First-principles data

With r2SCAN, we obtain for Pt$_2$TlSn intermetallic (Pmmn, No. 59) a ΔE$_f$ of -0.42 eV/atom. With r2SCAN, we obtain for the potassium copper sulfide K$_3$Cu$_8$S$_6$ (C2/m, No. 12) a ΔE$_f$ of -0.61 eV/atom. With r2SCAN+U, we obtain for the lithium copper rhodium fluoride Li$_2$CuRhF$_8$ (Cmmm, No. 65) a ΔE$_f$ of -2.28 eV/atom. Calculations on ScZr3Ni8 (R3m) with r2SCAN yield a ΔE$_f$ of -0.42 eV/atom. Calculations on TlGdZnSe3 (Cmcm) with r2SCAN+rVV10 yield a ΔE$_f$ of -1.29 eV/atom. With r2SCAN+rVV10, we obtain for the cesium lanthanum copper sulfide Cs$_2$La$_4$Cu$_4$S$_9$ (C2/m, No. 12) a ΔE$_f$ of -1.67 eV/atom. Calculations on the sodium plutonium chloride NaPuCl$_6$ (Fm-3m, No. 225) with r2SCAN+U yield a ΔE$_f$ of -1.69 eV/atom. With r2SCAN, we obtain for Y$_3$O$_2$N (Pnma, No. 62) a ΔE$_f$ of -2.73 eV/atom.